Calculated properties

1. hexagonal HfCuO₃ (space group P6₃cm, No. 185): r2SCAN+U bulk modulus K 194 GPa
2. orthorhombic SnHfF₈ (space group Cmmm, No. 65): DFT-r2SCAN bulk modulus K 60 GPa
3. orthorhombic Ir₆SrBaNaKGe₆ (space group Pmm2, No. 25): DFT-r2SCAN bulk modulus K 55 GPa
4. trigonal GaFeNiZnO₅ (space group P3m1, No. 156): r2SCAN+U bulk modulus K 177 GPa
5. MoZn5 (space group Cmmm): DFT-r2SCAN bulk modulus K 130 GPa
6. cubic TcMg₆O₈ (space group Fm3̄m, No. 225): DFT-r2SCAN bulk modulus K 144 GPa
7. orthorhombic Ga₂NbTiHf₂ (space group Pmc2₁, No. 26): DFT-r2SCAN bulk modulus K 133 GPa
8. cubic ReWO₆ (space group Fm3̄m, No. 225), ISPIN = 1: r2SCAN+U bulk modulus K 261 GPa
9. Zn3Fe2GeS8 (space group P-421c): DFT-r2SCAN bulk modulus K 46 GPa
10. tetragonal Cu₄Pd₂Co₃H₅ (space group I4/mmm, No. 139): DFT-r2SCAN bulk modulus K 157 GPa
11. cubic NbRuBa₂O₆ (space group Pm3̄m, No. 221): DFT-r2SCAN bulk modulus K 178 GPa
12. monoclinic Ni₃FeGe₄ (space group Pm, No. 6): DFT-PBEsol bulk modulus K 160 GPa